DFT results

Rb2NaIrCl6 in Fm-3m by vdW-DF3-opt2 → hole mass (harmonic mean over directions) 2.192 m_e, shear modulus (Hill average) 14.84 GPa, Young's modulus (Hill average) 37.82 GPa, elastic constant C11 57.87 GPa, elastic constant C12 13.02 GPa, elastic constant C44 11.19 GPa